compound  system  theory  remark  shortest intracluster Ta–Ta distance [Å]  distance to the nearest surface Se atom [Å]  Bader net charge on the supported cluster (positive = electron-deficient) [e]  Hirshfeld net spin population N↑ − N↓ of the cluster [Bohr magnetons]  E<sub>adh</sub>, frozen free-cluster reference (positive = bound) [eV]
Ta_4 on single-layer MoSe<sub>2</sub>  most stable of the structures adsorbed flat  r2SCAN+rVV10  the flat form isn't level  2.46  2.53  1.61  1.0  4.41